DFT results

When CH3CCCCH3 surface species on a RuAl(100) slab with aluminum termination is calculated with RPBE//rev-vdW-DF2 (remark: the same calculation in rev-vdW-DF2 missed its lab check), the E_f (vs. CH4(g), H2(g)) is 6.58 eV.
When Al(C2H5)3F(ads) on IrAl(110) with Al/Ir termination is calculated with RPBE//rev-vdW-DF2 (remark: the same calculation in rev-vdW-DF2 missed its lab check; a bond is so stretched that an adsorbate may be little more than its pieces), the formation energy (reference phases: Al(s), CH4(g), HF(g), H2(g)) is 3.77 eV.
When Mo(HI)NI2 on Mo/N-terminated β-Mo2N(001) is calculated with rev-vdW-DF2 (remark: this method missed its lab check; some starts fell apart, so it may be short-lived), the formation energy (reference phases: Mo(s), HI(g), NH3(g), H2(g)) is -4.13 eV.
We ran r2SCAN+rVV10//rev-vdW-DF2 on atomic B adsorbed on Al/Ni-terminated NiAl(110) (remark: the same calculation in rev-vdW-DF2 missed its lab check) and found that its E_f (vs. BH3(g), H2(g)) is -0.46 eV.
When SiH3SiH(ads) on the mixed Mo–Si termination of tetragonal MoSi2(110) is calculated with RPBE//rev-vdW-DF2 (remark: the same calculation in rev-vdW-DF2 missed its lab check), the E_f (vs. SiH4(g), H2(g)) is -1.02 eV.
When interstitial H in amorphous In-Ga-Zn oxide (In:Ga:Zn = 1:2:1) (mean over 5 sites with 1 Ga + 1 Zn around the hydroxyl's O, Fermi level at the conduction band minimum, against ½H2) is calculated with HSE06 hybrid DFT (remark: a learned potential made the glass; not checked against measurements), the charged-state formation energy (q = +1) is -0.36 eV.
We ran rev-vdW-DF2 on atomic Al adsorbed on Al/Co-terminated CoAl(110) (remark: this method missed its lab check) and found that its formation energy relative to Al(s) is -0.56 eV.
When SiClOCH(CH2N(CH3)2)(CH3) adsorbed on the Si-terminated (111) surface of NiSi2 is calculated with r2SCAN+rVV10//rev-vdW-DF2 (remark: the same calculation in rev-vdW-DF2 missed its lab check), the formation energy (against CH4(g), NH3(g), H2O(g), SiH4(g), HCl(g) and H2(g)) is 2.38 eV.
When Ru(cyclo[CCHCHCHCHCH]) adsorbed on Ru(10-15) is calculated with r2SCAN+rVV10//rev-vdW-DF2 (remark: the same calculation in rev-vdW-DF2 missed its lab check), the E_form (ref. Ru(s), CH4(g), H2(g)) is 5.29 eV.
We ran HISS on a substitutional nitrogen impurity (N_O) in amorphous In-Ga-Zn-O of composition In:Ga:Zn = 5:1:3 (on O site, pre-defect bond distances 2.10 Å to Zn and 2.10/2.12/2.33 Å to In, EC − EF = 0, w.r.t. ½N2 and ½O2) (remark: a learned potential made the glass; not checked against measurements, and a related check on crystals missed; a single hole may be bound too weakly; one site in one model) and found that its charged-state formation energy (q = 0) is 5.16 eV.
We ran optB88-vdW//rev-vdW-DF2 on MoO(C6H6) on Mo(110) (remark: the same calculation in rev-vdW-DF2 missed its lab check) and found that its formation energy (reference phases: Mo(s), CH4(g), H2O(g), H2(g)) is 3.31 eV.
When CH on Ir(211) is calculated with r2SCAN+rVV10//rev-vdW-DF2 (remark: the same calculation in rev-vdW-DF2 missed its lab check), the E_f (vs. CH4(g), H2(g)) is 0.45 eV.